{"formula": "gaseous Ir(C5Me5)(C2H4)", "case": "name: (ethylene)(pentamethylcyclopentadienyl)iridium", "xc": "ωB97M-V//ωB97X-D3(BJ)", "energy change of the cation on relaxation from the neutral geometry [eV]": -0.50, "ΔE for anion relaxation from the neutral equilibrium structure [eV]": -0.26}
{"formula": "gaseous HfCl4(py)", "case": "name: tetrachloro(pyridine)hafnium", "xc": "ωB97M-V//ωB97X-D3(BJ)", "energy change of the cation on relaxation from the neutral geometry [eV]": -0.95, "ΔE for anion relaxation from the neutral equilibrium structure [eV]": -0.55}
{"formula": "gaseous SbH2Cl", "case": "name: chlorodihydridoantimony", "xc": "ωB97M-V//ωB97X-D3(BJ)", "cation energy change on optimisation from the neutral molecule's geometry (cation isomerises) [eV]": -0.83, "ΔE for anion relaxation from the neutral equilibrium structure [eV]": -0.85}
{"formula": "gaseous InCl2(OMe)", "case": "name: dichloro(methoxo)indium", "xc": "ωB97M-V//ωB97X-D3(BJ)", "energy change of the cation on relaxation from the neutral geometry [eV]": -0.79, "ΔE for anion relaxation from the neutral equilibrium structure [eV]": -1.31}